CHC* → C2* + H* on Rh(211) by harmonic transition-state theory on r2SCAN+rVV10//rev-vdW-DF2 (remark: the same calculation in rev-vdW-DF2 missed its lab check on barriers; the slab's lower magnetic state isn't used) -> log10 kf(200 °C) in s⁻¹ 3.4, log10 kf(300 °C) in s⁻¹ 5.2, log10 kf(400 °C) in s⁻¹ 6.4, log10(k_rev/s⁻¹) at 300 °C, per site at unit coverages 6.6
reaction MoF5* + BH2* → MoF4* + BH2F* on Mo(110) precovered with 23.2 B per nm², 1.12 nm² cell by harmonic transition-state theory on r2SCAN+rVV10//rev-vdW-DF2 (remark: the same calculation in rev-vdW-DF2 missed its lab check on clean surfaces' barriers; a ligand has nearly left the adsorbed molecule; an adsorbed state may be short-lived; the barrier may be too low, as DFT didn't follow the whole path; only an estimate, as no saddle converged; further bonds break past the saddle) -> 200 °C forward rate constant per site at unit coverages, log10(k/s⁻¹) 4.5, 300 °C forward rate constant per site at unit coverages, log10(k/s⁻¹) 5.8, 400 °C forward rate constant per site at unit coverages, log10(k/s⁻¹) 6.7
reaction Ru(Me-amd)2(CO)2* + O* → Ru(Me-amd)(CO)2* + CH3NC(CH3)(O)NCH3* on Ru(10-11), Me-amd: N,N'-dimethylacetamidinate by harmonic transition-state theory on RPBE//rev-vdW-DF2 (remark: the saddle is only one stage's, and another may be higher; DFT didn't follow the whole path) -> 200 °C forward rate constant per site at unit coverages, log10(k/s⁻¹) -7.2, 300 °C forward rate constant per site at unit coverages, log10(k/s⁻¹) -3.8, 400 °C forward rate constant per site at unit coverages, log10(k/s⁻¹) -1.4, log10(k_rev/s⁻¹) at 300 °C, per site at unit coverages -5.2